NiLaCaO$_{4}$ (space group Cmcm, orthorhombic) was studied in r²SCAN, where its largest spin moment on one atom equals 1.020 μB.
Within PBE, cubic perovskite potassium trifluoromanganate (antiferromagnetic order between adjacent (110) planes) is found to have a largest spin moment on one atom of 4.849 μB. When KMnF3 (perovskite, Pm-3m) is measured, the ordered moment is 5 μB (for Mn).
TaVSe5 (space group I4mm) was studied in PBEsol (remark: doubtful), where its largest spin moment on one atom equals 0.162 μB.
VTi$_{3}$O$_{8}$ (space group C2/m, monoclinic) was studied in SCAN, where its largest spin moment on one atom equals 0.962 μB.